DFT results

Ti2PdS6 (titanium palladium sulfide) [#2], two-dimensional (2D) nanosheet, 1 layer thick; HSE12; calculated band gap 1.37 eV
Ag3InP2O8 [#12]; MACE-MPA-0 (machine-learned potential); formation energy -1.62 eV/atom
GeS, N_S defect in a sheet, N doping level: 3.7%; PBEsol (remark: doubtful: a missing or small moment may come from starting with too little spin, or none); density of states within about 0.4 eV of the Fermi level 0.105 states/eV per atom
Cs4SSe [#166]; PBEsol (remark: doubtful: it relaxed to a cell whose proportions differ from the given one's by over 8%); bulk modulus 15 GPa
MnIr3Al2 intermetallic [#164], (10-10)-oriented surface, 14.7 Å thin film; LDA; calculated band gap 0.00 eV
DyNi2P2 (dysprosium nickel phosphide) [#139]; MS0; formation energy -0.96 eV/atom
Pd4Ni5 [I4/mmm]; MEAM (force field); lowest optical phonon at the zone centre (negative if imaginary) 118.0 cm⁻¹
TaSnPtS6 (tantalum tin platinum sulfide), neutral V_S defect (next to 1 Pt and 2 Sn) in a sheet, pure-element reservoirs, 27-atom supercell; r2SCAN (remark: doubtful: it includes the strain energy of another functional's geometry); formation energy 0.37 eV